Simulation summary

As measured, unstrained SiC (3C, F-43m) has an electron mobility of 1000 cm²/(V s) (300 K, Hall mobility) and a hole mobility of 0.004 m²/(V s), or 40 cm²/(V s) (300 K).
Task: estimate the PBEsol on HSE06 bands with spin–orbit coupling result for 3C-silicon carbide (space group F-43m) (-0.5% equibiaxial strain in (111)).
Answer: mean mobility of electrons over crystal directions at 300 K 2232 cm2/V·s, mean mobility of electrons parallel to the strained plane at T = 300 K 2212 cm2/V·s, electron mobility μ_⊥ (perpendicular to the strained plane, T = 300 K) 2273 cm2/V·s, μ_p at 300 K (isotropic average) 201.9 cm2/V·s, average μ_h in the strain plane at 300 K 255.1 cm2/V·s and hole mobility μ_h normal to the plane of strain at 300 K 95.34 cm2/V·s

Task: estimate the PBEsol on HSE06 bands with spin–orbit coupling result for rutile GeO2 (space group P42/mnm) (+1% biaxial strain in the (110) plane).
Answer: mean mobility of electrons over crystal directions at 300 K 450.1 cm2/V·s, mean mobility of electrons parallel to the strained plane at T = 300 K 475.8 cm2/V·s and electron mobility μ_⊥ (perpendicular to the strained plane, T = 300 K) 398.7 cm2/V·s

Task: estimate the PBEsol on HSE06 bands with spin–orbit coupling result for ordered In0.5Al0.5N (space group Pmn2_1) (-0.8% uniaxial deformation along [010]).
Answer: mean mobility of electrons over crystal directions at 300 K 661.4 cm2/V·s, μ_e along the stress axis at 300 K 773.7 cm2/V·s, average electron mobility perpendicular to the stress at 300 K 605.2 cm2/V·s, μ_p at 300 K (isotropic average) 44.57 cm2/V·s, longitudinal hole mobility μ_h (along the stress, T = 300 K) 11.30 cm2/V·s and average μ_h normal to the stress axis at 300 K 61.20 cm2/V·s

Task: estimate the PBEsol on HSE06 bands with spin–orbit coupling result for CaSe2 (space group I4/mcm).
Answer: mean mobility of electrons over crystal directions at 300 K 38.81 cm2/V·s, in-plane (basal) electron mobility at 300 K 52.85 cm2/V·s, c-axis component of the electron mobility tensor at 300 K 10.74 cm2/V·s, μ_p at 300 K (isotropic average) 87.58 cm2/V·s, μ_h,ab (300 K) 116.3 cm2/V·s and c-axis hole mobility at 300 K 30.07 cm2/V·s